Within HSE06 hybrid DFT, Hf2C (P-3m1) is found to have an E_form of -0.7 eV per atom.